Computed values

DFT-r2SCAN predicts that Ti5Al2C2N (space group R-3m) has a calculated band gap of 0.00 eV.
r2SCAN+rVV10 gives TiSbTe4 (space group C2/m) a calculated band gap of 0.00 eV.